Calculated properties

| compound | space group | functional | E$_{f}$ [eV per atom] |
|---|---|---|---|
| CdZrI6 | P-31m | r2SCAN+rVV10 | -0.90 |
| C$_{20}$H$_{10}$La$_{2}$O$_{18}$ | P-1 | r2SCAN+rVV10 | -1.04 |
| CsRb$_{2}$Cu$_{2}$Cl$_{6}$ | C2/m | r2SCAN+rVV10 | -1.57 |
| BaVSeS$_{2}$ | Amm2 | r²SCAN | -1.57 |
| La$_{5}$Sn$_{3}$P | P6$_{3}$/mcm | r²SCAN | -1.12 |
| La$_{5}$Si$_{3}$O | P6$_{3}$/mcm | r²SCAN | -1.25 |
| CsTlBr4 | P212121 | r2SCAN+rVV10 | -1.13 |
| Ti$_{2}$WGa | P4/mmm | r²SCAN | -0.35 |
| SrCa2Al2Ge2 | Immm | r²SCAN | -0.61 |
| DyErCu$_{2}$O$_{2}$Se$_{2}$ | P4mm | r²SCAN | -2.22 |
| In$_{5}$Bi$_{2}$ | C2/m | r2SCAN+rVV10 | 0.02 |
| Sc$_{3}$Ag$_{2}$Au | P4/mmm | r²SCAN | -0.47 |
| La$_{4}$AsTe$_{2}$S | P2/m | r2SCAN+rVV10 | -2.02 |
| VPd$_{4}$Zn | P4/mmm | r²SCAN | -0.36 |
| Rb$_{2}$LiGdBr$_{6}$ | Fm-3m | r2SCAN+rVV10 | -2.02 |
| HfRhPtIn | I-4m2 | r²SCAN | -0.87 |
| CoMoSeO6 | P21212 | r2SCAN+U+rVV10 | -1.40 |
| Ba$_{3}$CrN$_{4}$ | Pnma | r²SCAN | -1.01 |
| CoPdRh2O6 | Cmmm | r2SCAN+U | -0.97 |
| Fe3Rh2 | I4/mmm | r²SCAN | -0.21 |
| Ca$_{3}$LaZn$_{4}$ | P4/mmm | r²SCAN | -0.26 |
| Zr$_{12}$AuIn$_{3}$ | P4/mmm | r²SCAN | -0.29 |
| PdPtBi | C2/m | r²SCAN | -0.19 |
| BaSr$_{3}$Ag | P2$_{1}$/m | r²SCAN | -0.08 |